DFT results

## gaseous SiH2(SMe2), name: (dimethyl sulfide)dihydridosilicon
ωB97M-V//ωB97X-D3(BJ) results
ΔE_relax (cation, neutral geometry → cation geometry): -0.61 eV

## gaseous Cu(NEtMe), name: (ethylmethylamido)copper
ωB97M-V//ωB97X-D3(BJ) results
ΔE_relax (cation, neutral geometry → cation geometry): -0.27 eV
anion relaxation energy (E_relaxed − E_neutral geometry): -0.06 eV

## gaseous TiF4(OMe2), name: (dimethyl ether)tetrafluorotitanium
ωB97M-V//ωB97X-D3(BJ) results
energy of the optimised cation (weakly bound fragments) relative to the cation at the neutral geometry: -1.16 eV
anion relaxation energy (E_relaxed − E_neutral geometry): -0.92 eV

## gaseous SnH(NH2), name: amidohydridotin
ωB97M-V//ωB97X-D3(BJ) results
ΔE_relax (cation, neutral geometry → cation geometry): -0.29 eV
anion relaxation energy (E_relaxed − E_neutral geometry): -0.17 eV

## gaseous Ir(OAc)3, name: tris(acetato)iridium
ωB97M-V//ωB97X-D3(BJ) results
ΔE_relax (cation, neutral geometry → cation geometry): -0.22 eV

## gaseous SnMe3(CH2tBu), name: trimethyl(neopentyl)tin
ωB97M-V//ωB97X-D3(BJ) results
ΔE_relax (cation, neutral geometry → cation geometry): -0.94 eV

## gaseous AlMe2(NiPr2), name: (diisopropylamido)dimethylaluminium
ωB97M-V//ωB97X-D3(BJ) results
ΔE_relax (cation, neutral geometry → cation geometry): -0.58 eV

## gaseous GaMe2(CH2Ph), name: (benzyl)dimethylgallium
ωB97M-V//ωB97X-D3(BJ) results
ΔE_relax (cation, neutral geometry → cation geometry): -0.61 eV

## gaseous Co(tBu-dad), name: (1,4-di-tert-butyl-1,4-diazabutadiene)cobalt
ωB97M-V//ωB97X-D3(BJ) results
remark: a ground state's spin is unsure; spin-contaminated
ΔE_relax (cation, neutral geometry → cation geometry): -0.39 eV

## gaseous HfCpF, name: (cyclopentadienyl)fluorohafnium
ωB97M-V//ωB97X-D3(BJ) results
remark: spin-contaminated; not a one-electron transition, so may not be a spectrum's first strong band
ΔE_relax (cation, neutral geometry → cation geometry): -0.41 eV

## gaseous La(vinyl)Cl2, name: dichloro(vinyl)lanthanum
ωB97M-V//ωB97X-D3(BJ) results
positive-ion energy change on relaxing from the neutral's geometry (ion undergoes rearrangement): -1.20 eV
anion relaxation energy (E_relaxed − E_neutral geometry): -0.14 eV

## gaseous GeF3, name: trifluorogermyl radical
ωB97M-V//ωB97X-D3(BJ) results
ΔE_relax (cation, neutral geometry → cation geometry): -1.40 eV
anion relaxation energy (E_relaxed − E_neutral geometry): -0.79 eV

## gaseous BBr3(thf), name: tribromo(tetrahydrofuran)boron
ωB97M-V//ωB97X-D3(BJ) results
ΔE_relax (cation, neutral geometry → cation geometry): -0.52 eV

## gaseous ZnH(SMe), name: hydrido(methanethiolato)zinc
ωB97M-V//ωB97X-D3(BJ) results
ΔE_relax (cation, neutral geometry → cation geometry): -0.13 eV

## gaseous Cd(OH)2, name: dihydroxocadmium
ωB97M-V//ωB97X-D3(BJ) results
ΔE_relax (cation, neutral geometry → cation geometry): -0.34 eV
anion relaxation energy (E_relaxed − E_neutral geometry): -0.58 eV

## gaseous AsOCl2, name: dichlorooxoarsenic
ωB97M-V//ωB97X-D3(BJ) results
remark: spin-contaminated
ΔE_relax (cation, neutral geometry → cation geometry): -1.09 eV

## gaseous CuBr, name: copper monobromide
ωB97M-V//ωB97X-D3(BJ) results
ΔE_relax (cation, neutral geometry → cation geometry): 0.01 eV
anion relaxation energy (E_relaxed − E_neutral geometry): -0.05 eV

## gaseous RuCpH(CO)2, name: dicarbonyl(cyclopentadienyl)hydridoruthenium
ωB97M-V//ωB97X-D3(BJ) results
ΔE_relax (cation, neutral geometry → cation geometry): -0.65 eV

## gaseous IrH2Cl2, name: dichlorodihydridoiridium
ωB97M-V//ωB97X-D3(BJ) results
ΔE_relax (cation, neutral geometry → cation geometry): -0.21 eV
anion relaxation energy (E_relaxed − E_neutral geometry): -0.23 eV

## gaseous GaH3(NHMe2), name: (dimethylamine)trihydridogallium
ωB97M-V//ωB97X-D3(BJ) results
energy of the optimised cation (weakly bound fragments) relative to the cation at the neutral geometry: -1.84 eV

## gaseous Sc(NCO)3, name: tris(isocyanato)scandium
ωB97M-V//ωB97X-D3(BJ) results
ΔE_relax (cation, neutral geometry → cation geometry): -0.43 eV
anion relaxation energy (E_relaxed − E_neutral geometry): -0.37 eV

## gaseous ScEtCl2, name: dichloro(ethyl)scandium
ωB97M-V//ωB97X-D3(BJ) results
ΔE_relax (cation, neutral geometry → cation geometry): -0.86 eV
energy of the rearranged anion minimum relative to the vertically formed anion: -0.48 eV

## gaseous mmp, name: 1-methoxy-2-methyl-2-propoxyl radical
ωB97M-V//ωB97X-D3(BJ) results
positive-ion energy change on relaxing from the neutral's geometry (ion undergoes rearrangement): -3.79 eV
anion relaxation energy (E_relaxed − E_neutral geometry): -0.14 eV

## gaseous BeBr2, name: beryllium dibromide
ωB97M-V//ωB97X-D3(BJ) results
ΔE_relax (cation, neutral geometry → cation geometry): -0.02 eV

## gaseous SnClBr3, name: tribromochlorotin
ωB97M-V//ωB97X-D3(BJ) results
ΔE_relax (cation, neutral geometry → cation geometry): -0.80 eV
anion relaxation energy (E_relaxed − E_neutral geometry): -1.03 eV

## gaseous Ru(C2H4)(CO)2, name: dicarbonyl(ethylene)ruthenium
ωB97M-V//ωB97X-D3(BJ) results
ΔE_relax (cation, neutral geometry → cation geometry): -1.14 eV
anion relaxation energy (E_relaxed − E_neutral geometry): -0.80 eV

## gaseous SiMe(NHMe), name: methyl(methylamido)silicon
ωB97M-V//ωB97X-D3(BJ) results
ΔE_relax (cation, neutral geometry → cation geometry): -0.46 eV

## gaseous GaCl3(NMe3), name: trichloro(trimethylamine)gallium
ωB97M-V//ωB97X-D3(BJ) results
energy of the optimised cation (weakly bound fragments) relative to the cation at the neutral geometry: -1.64 eV

## gaseous CoH(CO)4, name: tetracarbonylhydridocobalt
ωB97M-V//ωB97X-D3(BJ) results
ΔE_relax (cation, neutral geometry → cation geometry): -0.84 eV

## gaseous RhCp(CO)(CNMe), name: carbonyl(cyclopentadienyl)(methyl isocyanide)rhodium
ωB97M-V//ωB97X-D3(BJ) results
ΔE_relax (cation, neutral geometry → cation geometry): -0.33 eV

## gaseous MoCp2(OH)2, name: bis(cyclopentadienyl)dihydroxomolybdenum
ωB97M-V//ωB97X-D3(BJ) results
ΔE_relax (cation, neutral geometry → cation geometry): -0.36 eV

## gaseous AlMe2(nPr), name: dimethyl(propyl)aluminium
ωB97M-V//ωB97X-D3(BJ) results
ΔE_relax (cation, neutral geometry → cation geometry): -0.91 eV